According to vdW-DF2, BiGa2Co4Nb4Sb in I-4 has a cell volume per atom of 18.2 Å³ per atom.

According to r2SCAN, Sn3SiGe3C3 in Cm has a formation energy of 0.56 eV atom⁻¹.

According to PBEsol, Pd4Ru2Sc3Zr3 in I4/mmm (biaxially strained by +0.8% in the (110) plane) (remark: without LO-TO splitting) has an ω_max(Γ) of 257 cm-1.

According to r2SCAN+D3(BJ), In4S3SeTe2 in R3m has a cell volume per atom of 25.6 Å³ per atom.

According to r2SCAN, AlGa2In3As6 in P-4m2 has a formation energy of -0.43 eV atom⁻¹.

According to HSE06, GaZn2Ca3 in P4/mmm (biaxially strained by +1% in the (100) plane) has a lowest Γ-point phonon frequency excluding acoustic modes (imaginary reported as negative) of 79.26 cm-1.

At the PBEsol+D3(BJ) level, GaS in P63/mmc shows a cell volume per atom of 17.0 Å³ per atom.

At the PBEsol level, Ga2Ag2LaSr in P-3m1 shows a bulk modulus B0 of 48 GPa.

At the HSE06 level, Ba2Cu2STeSe in Cm (+2% biaxial strain in the (001) plane) shows a cell volume per atom of 26.8 Å³ per atom.

At the GFN1-xTB (tight binding) level, MoZrS4 in R3m (remark: doubtful: it relaxed to a cell whose proportions differ from the given one's by over 8%) shows a shear modulus (VRH average) of 20.18 GPa, a modulus of elasticity (Hill average) of 53.66 GPa, an elastic stiffness coefficient c11 of 130.7 GPa, an elastic stiffness coefficient c12 of 55.53 GPa and an elastic stiffness coefficient c13 of 16.33 GPa.

At the PBEsol level, Sc2HgSeTe3 in P1 shows a formation energy of -0.75 eV atom⁻¹.

At the LDA level, Sc2YLa5O12 in P1 (remark: doubtful) shows a hole effective mass mh* harmonically averaged over directions of 3.196 m₀.

According to HSE06, AlCuAu in P3m1 has a calculated electronic band gap of 0.00 eV.

According to PBEsol, cobalt distannide in I4/mcm (+3% axial strain in the [110] direction) has an electronic DOS in a window of about ±0.2 eV centered on the Fermi energy of 0.495 states/eV per atom, a ΔE vs. the undeformed cell of 8.949 meV/atom and a uniaxial stress (+ tensile, − compressive) of 5.275 GPa.

At the LAK level, TlInZnSiTe4 in I222 (+1.5% uniaxial strain along [100], other dimensions held) shows a calculated lowest direct band-gap energy E_dir of 0.671 eV.

At the PBEsol level, SnCdAg2Te3Se in Cm shows a lowest Γ-point phonon frequency excluding acoustic modes (imaginary reported as negative) of 27.39 cm-1.

According to LDA, CsCl-type InPd (biaxially strained by -1% in the (111) plane) has a cell volume per atom of 16.7 Å³ per atom.

According to r2SCAN, NbTa5 in Cmmm has a lowest Γ-point phonon frequency excluding acoustic modes (imaginary reported as negative) of 79.26 cm-1.

At the r2SCAN level, Lu3YC2F4 in Cm (remark: doubtful: two programs disagree under PBEsol) shows a lattice constant a of 14.90 angstrom and a β angle of the conventional unit cell of 97.81 °.

At the rMS-RPBEl level, TaMo3 in Fm-3m shows a calculated electronic band gap of 0.00 eV.

At the vdW-DF2 level, Ga2CoRh3 in P-3m1 shows a magnetization M of 0.43 μB/atom.

At the r2SCAN level, NiAg2W in Pmmm shows a cell volume per atom of 15.0 Å³ per atom.

According to HSE06, TiHf3P4 in P3m1 has a calculated electronic band gap of 0.00 eV.

At the rVV10 level, Tl2Au2I3Br5 in P1 shows a formation energy of -0.63 eV atom⁻¹.

At the LDA level, LuLa3O6 in P3m1 (at 10 GPa) shows a calculated lowest direct band-gap energy E_dir of 3.774 eV.

According to r2SCAN, Pd3Mg2Sb in P-3m1 has an ab-plane electron-phonon resistivity at 300 K of 17.78 uOhm cm, a phonon-limited electrical resistivity ρc at 300 K of 16.81 uOhm cm, a λep of 0.481 and an electronic MFP λe (T = 300 K) of 7.690 nm.

At the PBEsol level, Zr4C3N in Cmmm shows an electronic DOS in a window of about ±0.2 eV centered on the Fermi energy of 0.199 states/eV per atom.

At the PET-MAD-S 1.6 (machine-learned potential) level, Ir6TiZr in P4/mmm shows a shear modulus (VRH average) of 164.8 GPa, a modulus of elasticity (Hill average) of 404.8 GPa, an elastic stiffness coefficient c11 of 493.9 GPa, an elastic stiffness coefficient c12 of 80.55 GPa, an elastic stiffness coefficient c13 of 170.3 GPa and an elastic stiffness coefficient c33 of 399.6 GPa.

At the r2SCAN+D3(BJ)-ATM level, MgCd4Se5 in R3m (+2.4% biaxial strain in the (0001) plane) shows a calculated lowest direct band-gap energy E_dir of 1.209 eV.

At the SevenNet-0 (machine-learned potential) level, Al4Ta2Ti in I4/mmm shows a shear modulus (VRH average) of 18.26 GPa, a modulus of elasticity (Hill average) of 52.13 GPa, an elastic stiffness coefficient c11 of 167.7 GPa, an elastic stiffness coefficient c12 of 121.0 GPa, an elastic stiffness coefficient c13 of 93.48 GPa and an elastic stiffness coefficient c33 of 142.3 GPa.

According to PBEsol, PdAuCa2 in P4/mmm has an electronic DOS in a window of about ±0.2 eV centered on the Fermi energy of 0.450 states/eV per atom, a mean Fermi velocity ⟨vF⟩ of 6.686 10⁵ m/s, a shear modulus (VRH average) of 26.67 GPa, a modulus of elasticity (Hill average) of 69.68 GPa, an elastic stiffness coefficient c11 of 97.07 GPa and an elastic stiffness coefficient c12 of 35.85 GPa.

According to OFR2, L10 IrV (biaxially strained by +0.5% in the (100) plane) has an electronic DOS in a window of about ±0.2 eV centered on the Fermi energy of 1.083 states/eV per atom, a mean Fermi velocity ⟨vF⟩ of 4.436 10⁵ m/s, a ΔE vs. the undeformed cell of 1.126 meV/atom and an avg. in-plane stress (+ = tension) of 2.892 GPa.